First-principles data

Within r2SCAN + Landauer transport, a Σ19 (116)[11̄0] symmetric tilt bicrystal of bcc Mo with H at the grain boundary (interstitial dopant, areal concentration 3.27×10¹⁸ m⁻²) (remark: this method missed its lab check on pure metals' clean boundaries; may not be converged) is found to have an additional specific resistance due to the solute of -0.037 fΩ m², a RA product of 0.814 fΩ m², a mean electron reflectance of 50.2 % and a Landauer conductance divided by cross-sectional area of 0.6170 ×10¹⁵ S/m². Ta impurity at the hcp Ru (101̄3)[12̄10] symmetric tilt GB (sitting substitutionally on Ru positions, solute excess counted as 1.5 solute atoms per nm²) was studied in LAK + Landauer transport (remark: the same calculation in r2SCAN missed its lab check on pure metals' clean boundaries; may not be converged), where its additional specific resistance due to the solute equals 0.069 fΩ m², its RA product equals 0.387 fΩ m², its mean electron reflectance equals 40.7 % and its Landauer conductance divided by cross-sectional area equals 1.051 ×10¹⁵ S/m². Within r2SCAN + Landauer transport, S at the Σ19 (331)[1-10] symmetric tilt grain boundary in fcc Cu (interstitial, 3.59 solute atoms per nm²) (remark: this method missed its lab check on pure metals' clean boundaries; the solute changed the boundary's structure; may not be converged) is found to have an additional specific resistance due to the solute of 0.185 fΩ m², a RA product of 0.440 fΩ m², a mean electron reflectance of 33.7 % and a Landauer conductance divided by cross-sectional area of 0.7666 ×10¹⁵ S/m². Within r2SCAN + Landauer transport, substitutional B (Si site) at the (101) twin boundary of NiSi in the MnP structure (0.99 solutes per nm² of boundary) (remark: this method missed its lab check on pure metals' clean boundaries; a lower structure may exist; may not be converged) is found to have an additional specific resistance due to the solute of 0.15 fΩ m², a RA product of 1.83 fΩ m², a mean electron reflectance of 53.3 % and a Landauer conductance divided by cross-sectional area of 0.2915 ×10¹⁵ S/m². the P-decorated Σ3(111)/[11̄0] coherent twin GB in fcc-Rh (sitting substitutionally on Rh positions, solute excess counted as 3.2 solute atoms per nm²) was studied in r2SCAN + Landauer transport (remark: this method missed its lab check on pure metals' clean boundaries; may not be converged), where its additional specific resistance due to the solute equals 0.22 fΩ m², its RA product equals 0.293 fΩ m², its mean electron reflectance equals 39.4 % and its Landauer conductance divided by cross-sectional area equals 1.342 ×10¹⁵ S/m². P segregated to the Σ11 (113)[11̄0] symmetric tilt GB in face-centred cubic Ir (sitting substitutionally on Ir positions, solute excess counted as 1.17 solute atoms per nm²) was studied in PBEsol + SOC + Landauer transport (remark: the same calculation in r2SCAN missed its lab check on pure metals' clean boundaries; may not be converged), where its additional specific resistance due to the solute equals 0.071 fΩ m², its RA product equals 0.399 fΩ m², its mean electron reflectance equals 43.6 % and its Landauer conductance divided by cross-sectional area equals 1.093 ×10¹⁵ S/m². interstitial C at the Σ3 (112)[1-10] symmetric tilt grain boundary in CsCl-type RuAl (4.59 solute atoms per nm²) was studied in PBEsol + Landauer transport (remark: the same calculation in r2SCAN missed its lab check on pure metals' clean boundaries), where its additional specific resistance due to the solute equals 1.22 fΩ m², its RA product equals 1.84 fΩ m², its mean electron reflectance equals 71.6 % and its Landauer conductance divided by cross-sectional area equals 0.3883 ×10¹⁵ S/m².